Relaxed structures from a DFT study of the aqueous cleavage of the Si-O bond of Si(CH3)2(OH)-OSiH3 (a cluster model of a low-k organosilicate) by H2PO4⁻; 3 further explicit waters

They can include metastable forms and fragments. Learned potentials proposed many of the starting structures.

The reactants' complex (2 C, 18 H, 9 O, 1 P and 2 Si atoms, charge -1, singlet), relaxed in B3LYP-D4 in a continuum of water:
32
pbc="F F F"
C -2.603 0.67 1.311
Si -1.937 1.551 -0.181
C -3.083 2.832 -0.87
O -0.51 2.313 0.183
O -1.644 0.454 -1.383
Si -1.267 -1.052 -1.899
O 0.674 -1.016 0.829
P 1.814 -0.056 1.408
O 1.101 1.172 1.912
O 2.699 -0.791 2.378
O 2.737 0.303 0.148
O 3.74 -3.126 1.55
O 1.531 1.901 -1.616
O 1.635 -3.285 -0.17
H -2.812 1.386 2.123
H -3.543 0.148 1.065
H -1.884 -0.075 1.685
H -3.316 3.597 -0.112
H -4.03 2.373 -1.198
H -2.629 3.337 -1.738
H 2.448 -3.343 0.394
H 0.175 -1.136 -2.235
H -2.053 -1.329 -3.128
H -1.604 -2.073 -0.88
H 0.081 1.892 0.88
H 3.69 -3.756 2.284
H 0.729 2.124 -1.084
H 3.392 -2.267 1.916
H 1.198 1.403 -2.378
H 2.29 0.878 -0.542
H 1.018 -1.867 0.424
H 1.959 -3.16 -1.075

The products' complex (2 C, 18 H, 9 O, 1 P and 2 Si atoms, charge -1, singlet), relaxed in B3LYP-D4 in a continuum of water:
32
pbc="F F F"
C -1.032 0.727 2.284
Si -0.295 -0.389 1.012
C -1.032 -2.085 0.928
O 1.328 -0.47 1.354
O -3.637 -0.1 -2.01
Si -4.077 0.653 -0.615
O -0.491 0.353 -0.475
P 0.008 0.224 -1.988
O 1.042 1.283 -2.244
O 0.657 -1.236 -2.085
O -1.201 0.218 -2.88
O 2.762 1.887 1.506
O 3.503 1.201 -1.111
O 2.921 -1.369 -0.676
H -0.548 1.716 2.263
H -2.111 0.863 2.113
H -0.896 0.296 3.289
H -0.509 -2.703 0.182
H -2.096 -2.032 0.649
H -0.956 -2.586 1.907
H 1.924 -0.947 0.728
H -3.758 -0.166 0.582
H -3.409 1.973 -0.471
H -5.547 0.849 -0.666
H -2.686 -0.002 -2.323
H 1.542 -1.339 -1.635
H 3.443 1.81 2.192
H 2.241 1.052 1.566
H 2.616 1.286 -1.549
H 3.35 1.532 -0.197
H 3.623 -2.028 -0.775
H 3.321 -0.471 -0.855

An intermediate (2 C, 18 H, 9 O, 1 P and 2 Si atoms, charge -1, singlet), relaxed in B3LYP-D4 in a continuum of water:
32
pbc="F F F"
C 0.43 -0.223 1.915
Si 1.02 0.39 0.249
C 2.717 1.119 -0.052
O -0.163 0.447 -1.092
O 1.423 -1.251 -0.357
Si 2.337 -1.82 -1.587
O 0.386 2.139 0.634
P -0.978 2.879 0.604
O -1.798 2.28 -0.55
O -0.833 4.366 0.622
O -1.748 2.509 1.987
O -0.416 -3.156 0.331
O -3.484 0.163 -0.175
O -1.735 -1.526 -1.463
H -0.661 -0.386 1.879
H 0.62 0.524 2.7
H 0.9 -1.175 2.202
H 3.518 0.375 0.078
H 2.773 1.493 -1.09
H 2.915 1.973 0.612
H -0.692 -0.414 -1.303
H 1.824 -3.156 -1.988
H 2.293 -0.922 -2.772
H 3.761 -1.974 -1.184
H -0.868 1.201 -1.014
H -0.707 -3.026 1.246
H -4.341 0.357 -0.583
H 0.306 -2.493 0.197
H -2.948 0.988 -0.287
H -1.951 1.563 2.073
H -1.426 -2.2 -0.812
H -2.475 -1.042 -1.018

An intermediate (2 C, 18 H, 9 O, 1 P and 2 Si atoms, charge -1, singlet), relaxed in B3LYP-D4 in a continuum of water:
32
pbc="F F F"
C 2.288 1.148 -0.878
Si 0.88 0.092 -0.239
C 0.194 -1.336 -1.236
O -0.055 0.723 1.06
O 1.776 -0.902 0.932
Si 3.246 -1.602 1.012
O -0.669 3.721 -2.061
P -1.14 2.552 -1.265
O -2.648 2.26 -1.688
O -1.191 2.94 0.291
O -0.359 1.251 -1.367
O -2.387 -0.673 1.415
O -3.631 -0.071 -0.942
O -0.219 -2.496 2.217
H 2.249 1.212 -1.976
H 3.286 0.784 -0.587
H 2.179 2.174 -0.49
H 0.805 -2.244 -1.123
H 0.123 -1.081 -2.304
H -0.825 -1.57 -0.888
H 0.356 0.532 1.917
H 3.182 -2.744 1.96
H 3.687 -2.114 -0.314
H 4.283 -0.652 1.497
H -3.006 1.368 -1.385
H -0.803 2.183 0.815
H -1.606 -0.077 1.311
H -2.88 -0.321 2.172
H -3.213 -0.336 -0.084
H -3.355 -0.752 -1.576
H 0.489 -1.963 1.796
H -1.037 -2.005 2.01
